Calculated properties

compound; space group; theory; result
MnFe2F6; P42/mnm; r2SCAN+U; "mean Bader charge on manganese atoms 1.66 e; mean Bader charge on iron atoms 1.61 e; mean Bader charge on fluorine atoms -0.81 e"
Tl3Pu2TiTe6 (thallium plutonium titanium telluride); C2/m, #12; r2SCAN+rVV10; "mean Bader charge on thallium atoms 0.48 e; mean Bader charge on plutonium atoms 1.56 e; mean Bader charge on titanium atoms 1.47 e; mean Bader charge on tellurium atoms -1.00 e"
NH4Fe(SO4)2; R3, #146; r2SCAN+U+rVV10; "mean Bader charge on nitrogen atoms -1.15 e; mean Bader charge on hydrogen atoms 0.50 e; mean Bader charge on iron atoms 2.08 e; mean Bader charge on sulfur atoms 4.10 e; mean Bader charge on oxygen atoms -1.39 e"
zinc gallium telluride (ZnGa2Te4); P-42m, #111; r2SCAN+rVV10; "mean Bader charge on zinc atoms 0.55 e; mean Bader charge on gallium atoms 0.69 e; mean Bader charge on tellurium atoms -0.48 e"
Ce4RuAt5; C2/m, #12; r2SCAN+rVV10; "mean Bader charge on cerium atoms 1.36 e; mean Bader charge on ruthenium atoms -2.12 e; mean Bader charge on astatine atoms -0.67 e"
MnRu2Ir5; I4/mmm; r2SCAN; "mean Bader charge on manganese atoms 1.00 e; mean Bader charge on ruthenium atoms 0.29 e; mean Bader charge on iridium atoms -0.32 e"
Pt-Ga compound Pt7Ga; Fm-3m, #225; r2SCAN; "mean Bader charge on platinum atoms -0.14 e; mean Bader charge on gallium atoms 0.98 e"
Sr-Au-Zn compound Sr4Au2Zn; R-3m, #166; r2SCAN; "mean Bader charge on strontium atoms 1.25 e; mean Bader charge on gold atoms -2.10 e; mean Bader charge on zinc atoms -0.79 e"
Ti-Rh-Zn compound Ti3Rh2Zn; P-3m1, #164; r2SCAN; "mean Bader charge on titanium atoms 1.36 e; mean Bader charge on rhodium atoms -1.81 e; mean Bader charge on zinc atoms -0.48 e"
Sr-Cu-Ga compound SrCu2Ga5; Immm, #71; r2SCAN; "mean Bader charge on strontium atoms 1.37 e; mean Bader charge on copper atoms -0.49 e; mean Bader charge on gallium atoms -0.08 e"
SrIr2; Fd-3m; r2SCAN; "mean Bader charge on strontium atoms 1.33 e; mean Bader charge on iridium atoms -0.67 e"
SrBi5O9 (strontium bismuth oxide); P1, #1; r2SCAN+rVV10; "mean Bader charge on strontium atoms 1.64 e; mean Bader charge on bismuth atoms 1.92 e; mean Bader charge on oxygen atoms -1.25 e"
CoGaGe (cobalt gallium germanide); P4/nmm, #129; r2SCAN; "mean Bader charge on cobalt atoms -0.24 e; mean Bader charge on gallium atoms 0.40 e; mean Bader charge on germanium atoms -0.15 e"
CsZnTiCl6; C2; r2SCAN+U+rVV10; "mean Bader charge on cesium atoms 0.90 e; mean Bader charge on zinc atoms 1.24 e; mean Bader charge on titanium atoms 1.94 e; mean Bader charge on chlorine atoms -0.68 e"
hexagonal Cs2NaFeF6; R-3m, #166; r2SCAN+U; "mean Bader charge on cesium atoms 0.92 e; mean Bader charge on sodium atoms 0.90 e; mean Bader charge on iron atoms 2.12 e; mean Bader charge on fluorine atoms -0.81 e"
Ba-Y-In compound BaYIn; P4/nmm, #129; r2SCAN; "mean Bader charge on barium atoms 1.11 e; mean Bader charge on yttrium atoms 1.39 e; mean Bader charge on indium atoms -2.50 e"
RbLuTe4; P4/nbm; r2SCAN+rVV10; "mean Bader charge on rubidium atoms 0.79 e; mean Bader charge on lutetium atoms 1.78 e; mean Bader charge on tellurium atoms -0.64 e"
CaScF5 (calcium scandium fluoride); Immm, #71; r2SCAN; "mean Bader charge on calcium atoms 1.72 e; mean Bader charge on scandium atoms 2.26 e; mean Bader charge on fluorine atoms -0.80 e"
Mg2CdAs2; P3m1; r2SCAN; "mean Bader charge on magnesium atoms 1.63 e; mean Bader charge on cadmium atoms 0.36 e; mean Bader charge on arsenic atoms -1.81 e"
RhRuO4 (rhodium ruthenium oxide); I41md, #109; r2SCAN; "mean Bader charge on rhodium atoms 1.64 e; mean Bader charge on ruthenium atoms 1.95 e; mean Bader charge on oxygen atoms -0.90 e"
Sr5In2P6 (strontium indium phosphide); Pbam, #55; r2SCAN+rVV10; "mean Bader charge on strontium atoms 1.43 e; mean Bader charge on indium atoms 0.69 e; mean Bader charge on phosphorus atoms -1.42 e"
Mg-Pd-Sn compound MgPd4Sn2; R-3m, #166; r2SCAN; "mean Bader charge on magnesium atoms 1.61 e; mean Bader charge on palladium atoms -0.68 e; mean Bader charge on tin atoms 0.55 e"
Ho-Rh compound Ho7Rh3; P63mc, #186; r2SCAN; "mean Bader charge on holmium atoms 1.02 e; mean Bader charge on rhodium atoms -2.39 e"
Cs2KVF6 (cesium potassium vanadium fluoride); R-3m, #166; r2SCAN+U; "mean Bader charge on cesium atoms 0.92 e; mean Bader charge on potassium atoms 0.89 e; mean Bader charge on vanadium atoms 2.11 e; mean Bader charge on fluorine atoms -0.81 e"
MnSbSe; P21/c; r2SCAN; "mean Bader charge on manganese atoms 0.93 e; mean Bader charge on antimony atoms -0.07 e; mean Bader charge on selenium atoms -0.86 e"
Cs4MoF7; C2/m; r2SCAN+U; "mean Bader charge on cesium atoms 0.91 e; mean Bader charge on molybdenum atoms 2.15 e; mean Bader charge on fluorine atoms -0.83 e"
Tm-Mg compound Tm5Mg24; I-43m, #217; r2SCAN; mean Bader charge on thulium atoms 0.83 e
GdMnCl6 (gadolinium manganese chloride); C2, #5; r2SCAN+U+rVV10; "mean Bader charge on gadolinium atoms 2.10 e; mean Bader charge on manganese atoms 1.61 e; mean Bader charge on chlorine atoms -0.62 e"
Cu-Zn-Al compound Cu2Zn4Al; Cmmm, #65; r2SCAN; "mean Bader charge on copper atoms -0.49 e; mean Bader charge on zinc atoms 0.01 e; mean Bader charge on aluminum atoms 0.95 e"
Cr-Rh-Pt compound CrRhPt; I4mm, #107; r2SCAN; "mean Bader charge on chromium atoms 0.97 e; mean Bader charge on rhodium atoms -0.37 e; mean Bader charge on platinum atoms -0.60 e"
Ca2FeNi3P4 (calcium iron nickel phosphide); P-4m2, #115; r2SCAN; "mean Bader charge on calcium atoms 1.39 e; mean Bader charge on iron atoms 0.51 e; mean Bader charge on nickel atoms -0.07 e; mean Bader charge on phosphorus atoms -0.77 e"
La2PTe; R-3m; r2SCAN+rVV10; "mean Bader charge on lanthanum atoms 1.60 e; mean Bader charge on phosphorus atoms -1.87 e; mean Bader charge on tellurium atoms -1.33 e"